[HSE06] BiLaMgBaO5 (space group Imm2): volume per atom = 15.1 Å^3/atom
[PBEsol] ZnAu4LaMg2 (space group R-3m), (11-20) surface plane, 4.5-Å-thick slab: surface energy γ = 0.96 J m-2
[r2SCAN] Mo4S5Se2Te, neutral molybdenum-site vacancy (VMo) (next to 5 S and 1 Te) in a sheet, 36-atom host supercell: thickness between the outermost atoms = 3.662 Å, mean outward displacement of first-shell atoms from the defect site = -0.020 Å, largest displacement of a host atom = 0.523 Å
[r2SCAN+D3(BJ)] Sr4As3PF4 (space group Cm): DOS within ~0.4 eV of EF = 0.154 states/eV per atom, E_mix (ref. SrAsF and SrPF, both Cmcm) = 3.959 meV atom⁻¹
[SCAN] AcBr2I (space group Cmcm), neutral bromine self-interstitial (Br_i), 24-atom host supercell, chemical potentials taken from the elemental phases (remark: doubtful: it includes the strain energy of another functional's geometry): E_form = 1.69 eV
[HISS] trirutile-type nickel tantalate, cobalt-for-nickel substitution (CoNi), substitution level 1/4: theoretical largest Eg near the Fermi energy = 4.915 eV, theoretical energy separation between the highest filled and lowest empty states = 4.915 eV, total spin moment per cell = 9 μB, largest single-site spin moment (m_max) = 2.721 μB
[BEEF-vdW] Y2Cr2CSi2 (space group C2/m), Ge substituting for Si, 1 in 8 (remark: doubtful: it includes the strain energy of another functional's geometry): substitution energy E_sub = 0.20 eV
[HSE06] CaBa3Se4 (space group Cmmm), iodine-for-selenium substitution (ISe) (next to 5 Ba and 1 Ca), substitution level 1/16: theoretical largest Eg near the Fermi energy = 2.745 eV, theoretical energy separation between the highest filled and lowest empty states = 0.000 eV
[PET-MAD-S 1.6 (machine-learned potential)] Zr5BN4 (space group I4/m), Hf substituting for Zr (next to 1 B and 5 N), 1 in 15: substitution energy E_sub = 0.00 eV
[PBEsol] Cu2LaP2 (space group P-3m1), (11-20) surface plane, 7.9-Å-thick slab: electron work function = 3.96 eV
[LDA] Ge9Si5 (space group Cm), neutral silicon-site vacancy (VSi) (site 4 of 5), 42-atom host supercell (remark: doubtful): total spin moment per cell = 0.001 μB
[PET-OMat-S (machine-learned potential)] PtNi2IrSc2 (space group C2/m) (remark: doubtful: the cell and its end members may not have kept one structure): E_mix (ref. Sc2IrNi3 and Sc2IrPt3, both R-3m) = -47.83 meV atom⁻¹
[TASK] SnSrS2 (space group Cm), (010) surface plane, 5.9-Å-thick slab: ionization potential = 3.81 eV
[HSE06] Pt4Ti, (001) thin film, thickness ≈ 14 Å, indices referred to the ordered cell, Ir substituted for the outermost Pt: DOS within ~0.2 eV of EF = 0.563 states/eV per atom
[r2SCAN+rVV10] Ge8Se5S3 (space group Cm): mass per unit volume = 4.388 g/cm³, avg. NN distance rNN = 2.465 Å, lattice parameter a = 12.41 Å, cell parameter along the b axis = 7.174 Å, c-axis lattice parameter = 9.113 Å, β (conventional cell) = 90.09 deg
[r2SCAN+rVV10] Zr4Ru (space group I4/m), neutral Ru-on-Zr antisite, 25-atom cell: DOS within ~0.4 eV of EF = 0.940 states/eV per atom